DFT results

Q: What does MS1 give for the (10-10) surface of rubidium lithium chromium bromide Rb2LiCrBr6 (space group P-3m1) (6.3 Å slab)?
A: The electron affinity is 3.3 eV.

Task: estimate the HSEsol result for the (110) surface of Co2V2O7 (space group C2/m) (9.8 Å film).
Answer: electron affinity 4.6 eV

Q: What does vdW-DF3-opt2 give for a (100) film of BaZrN2 (about 10 Å thick, with Sr for the outermost Ba)?
A: The electron affinity is 2.2 eV.

Task: estimate the HISS+SOC result for the (110) surface of tantalum tin oxide Ta2SnO6 (space group C2/m) (3.5 Å slab) (remark: doubtful: the cell's symmetry or starting geometry may have kept it from a lower structure).
Answer: electron affinity 3.6 eV

Q: What does HISS give for the (311) surface of MoO2 (space group Fm-3m) (8.9 Å film)?
A: The electron affinity is 3.3 eV.

Q: What does optB86b-vdW give for the (010) surface of Al2O3 (aluminum(III) oxide) (space group C2/c) (8.6 Å slab)?
A: The electron affinity is 3.7 eV.
Measurements on Al2O3 (amorphous) find an electron affinity of 3 eV.

Task: estimate the HSEsol result for a 2D sheet of indium aluminum selenide InAlSe3 (space group R3m) (1 layer thick) (remark: doubtful).
Answer: electron affinity 5.2 eV

Q: What does TASK give for a (010)-oriented In3Se2S2 surface (space group C2/m) (7.7 Å slab)?
A: The electron affinity is 3.4 eV.

Task: estimate the PBEsol result for a (100)-oriented In4AlP2Sb3 surface (space group C2) (4.9 Å slab).
Answer: electron affinity 4.4 eV

Task: estimate the HSE06 result for a (001)-oriented CuGaOS surface (space group P2_1/c) (14.7 Å slab).
Answer: electron affinity 3.8 eV

Task: estimate the PBEsol result for the (010) surface of silver cadmium gallium telluride AgCdGaTe3 (space group Cm) (6.7 Å slab).
Answer: electron affinity 4.1 eV

Q: What does r2SCAN+D3(BJ) give for a sheet of Bi2S2Te (space group R-3m) (2 layers)?
A: The electron affinity is 4.9 eV.

Q: What does r2SCAN give for a 2D sheet of ZrW2O8 (zirconium tungstate)?
A: The electron affinity is 5.2 eV.

Task: estimate the r2SCAN result for a (11-20)-oriented CuGeAsSe surface (space group R3m) (7.9 Å slab).
Answer: electron affinity 4.8 eV

Q: What does r2SCAN give for the (11-20) surface of ZnInPS (space group R3m) (16.0 Å film)?
A: The electron affinity is 3.9 eV.

Task: estimate the HISS result for a (110)-oriented Mg2Si3O8 surface (space group C2/m) (4.7 Å slab).
Answer: electron affinity 2.8 eV